bixbyite In2O3 in Ia-3, In-site Ir (Ir_In), charge 0, on the In site with 6 O at 2.18 Å, atom: In with 6 O at 2.14 to 2.22 Å, 3.3 Å from the defect
functional: DFT (r2SCAN)
QTAIM atomic charge of In in the ground state: 1.91 e
Bader charge difference Δq of In (defective minus pristine crystal): -0.02 e

zinc-blende InP in F-43m, vacancy of In next to a vacancy of P, charge -2
functional: DFT (r2SCAN)
avg. Bader charge (3 In sites, 5.1 Å from defect center): 0.80 e

InGaZnO4 in P2/m, O-site S (S_O), Ga and Zn ordered in rows, charge 0, on the O site with 1 Ga at 1.94 Å and 3 In at 2.21 to 2.23 Å, atom: In with 5 O at 2.13 to 2.26 Å and 1 S at 2.46 Å, 2.5 Å from the defect
functional: DFT (r2SCAN)
QTAIM atomic charge of In in the ground state: 1.86 e
Bader charge difference Δq of In (defective minus pristine crystal): -0.08 e